Simulation summary

isolated neutral H–Se diatomic system, classical trajectories on the repulsive branch of the lowest potential curve found, at the stated c.m. energy | scalar-relativistic CCSD(T) (remark: not checked against measurements) | transport cross section at 100 eV: 0.908 Å² | transport cross section at 300 eV: 0.393 Å² | transport cross section at 1000 eV: 0.138 Å² | transport cross section at 3000 eV: 0.0438 Å²
bare Cu2O(111), ordered monolayer of the amine C6H7N (R-NH2 → RNH2*, R = phenyl), 3.23 molecules per nm², 1 per cell | rev-vdW-DF2 (remark: not checked against measurements; a non-stoichiometric surface may be more stable; includes a rearrangement of the surface) | reaction energy per molecule relative to the uncoated surface and gas-phase molecules (negative = favorable): -1.71 eV | monolayer formation energy per unit area from the uncoated surface and the gas (negative if favourable): -5.5 eV/nm²
O(2×2)/Ru(0001) surface with hcp-site O at 1/4 ML coverage, Al atom (bonded to 2 C and Cl, and to O of the surface) of intact adsorbed AlMe2Cl, adsorbate coverage of 0.99 per nm² | PBEsol ΔSCF on r2SCAN+rVV10 geometries (remark: not checked against measurements) | Al 2p3/2 binding energy plus the adsorbate-free surface's work function, minus the 2p3/2 binding energy of Al bonded to 2 C and Cl in gaseous AlMe2Cl: -2.30 eV
β-silicon nitride (space group #176), vanadium dopant on a silicon site, most stable geometry for each charge state | DD-r2SCAN (remark: the supercell may bias an open shell's anisotropy; not checked against measurements) | biaxial strain coefficient of the formation energy, (001) plane, tensile strain positive, charge state q = 0: -113 meV/% | dE_f/dε for uniaxial stress ∥ [100] (ε > 0 in tension, q = 0, min. over orientations): -47 meV/% | maximum ∂E_form/∂ε over orientations, uniaxial tension along [100] with lateral relaxation, charge state 0: -18 meV/%
isolated neutral Ge–Cs diatomic system, lowest electronic state found, head-on collision, vs. center-of-mass energy | scalar-relativistic LDA (remark: not checked against measurements) | internuclear separation at closest approach for E = 1 eV: 2.194 Å | internuclear separation at closest approach for E = 3 eV: 2.029 Å | internuclear separation at closest approach for E = 10 eV: 1.768 Å | internuclear separation at closest approach for E = 30 eV: 1.491 Å | internuclear separation at closest approach for E = 100 eV: 1.173 Å | internuclear separation at closest approach for E = 300 eV: 0.909 Å
gas-phase reaction AlHCl2 → AlCl + HCl | RPBE//PBE0-D3(BJ) (remark: the same calculation in ωB97M-V missed its lab check on main-group barriers) | single-step activation enthalpy at 298 K: 243.8 kJ mol⁻¹
gas-phase dissociative ionization e⁻ + Ru(CO)4(NMe3) → Ru(CO)4⁺ + NMe3 + 2 e⁻ | B2GP-PLYP-D3(BJ)//ωB97X-D3(BJ) (remark: not checked against measurements) | Eth (thermochemical, 0 K): 8.97 eV
third transition state of H3PO4 attack on the silicon nitride model cluster Si(NH2)3-NH2 in aqueous solution (Si–N cleavage pathway), 3 further explicit waters, etchant at 1 mol/L, associative path; at this point: Si-O forms | ωB97M-V/SMD//B3LYP-D4 | WBI of the Si–N bond to the leaving group: 0.50 | IAO charge on the central Si atom: 1.74 e | IAO-derived partial atomic charge on the N being displaced: -0.76 e | bond order (Wiberg) of the nascent Si–O bond: 0.17
single Cu adatom on the Cu/Mo(110) surface alloy with 25% Cu in the top layer | r2SCAN+rVV10 (remark: not checked against measurements; a lower route may have been missed; the added element's arrangement is assumed) | exchange diffusion barrier with a surface atom: 1.027 eV
bixbyite indium(III) oxide, C_O-C_O complex, charge +4, C1 symmetry, atom: the defect's C nearest to O, with 2 O and 1 C as neighbours | DFT (r2SCAN) (remark: further local modes may be missing) | on-site force constant along the stiffest axis (all other atoms fixed): 61.8 eV/Å² | on-site force constant along the intermediate principal axis (all other atoms fixed): 46.5 eV/Å² | lowest eigenvalue of the single-atom Hessian (all other atoms frozen): 21.2 eV/Å²
CH3N(CH3)CH2CHN(CH3)CH3(a) → CH3N(CH3)CH2CHN(CH2)CH3(a) + H(a) on CoAl(110)-Al/Co | harmonic transition-state theory on r2SCAN+rVV10//rev-vdW-DF2 (remark: the same calculation in rev-vdW-DF2 missed its lab check on barriers; the slab's lower magnetic state isn't used) | log10(k1/s⁻¹), forward step, T = 200 °C: 9.6 | log10(k1/s⁻¹), forward step, T = 300 °C: 10.2 | log10(k1/s⁻¹), forward step, T = 400 °C: 10.7 | log10 of the reverse rate constant in s⁻¹ at 300 °C, per site at unit coverages: 4.6
A-type lanthana, point defect Mn_La, net magnetization 3 μB (q = +1), 4 μB (q = 0), metastable geometry for q = +1 | HISS (remark: one charge is never the lowest (negative U); may be a broken-symmetry spin state; the host also self-traps holes; such barriers missed their lab check, and real ones can be far lower) | Marcus barrier for valence-band hole capture by the 0 charge state: 0.00 eV